First-principles data

We ran rMS-RPBEl on tetragonal CaMg2Pt2 [No. 139] and found that its average DOS within approximately ±0.2 eV of the Fermi level is 0.354 states/eV per atom.

We ran hybrid DFT (HSE06) on cubic Ni2As [No. 225] and found that its average DOS within approximately ±0.2 eV of the Fermi level is 0.588 states/eV per atom, its Fermi velocity averaged over the Fermi surface is 6.520 10⁵ m/s, its second-order elastic constant C11 is 139.6 GPa, its second-order elastic constant C12 is 181.8 GPa and its second-order elastic constant C44 is 53.47 GPa.

When Pd8Ga [I4/mmm] is calculated with optB88-vdW, the average DOS within approximately ±0.2 eV of the Fermi level is 1.123 states/eV per atom.

We ran r2SCAN+D3(BJ)-ATM on 2H-tantalum disulfide and found that its average DOS within approximately ±0.2 eV of the Fermi level is 0.763 states/eV per atom.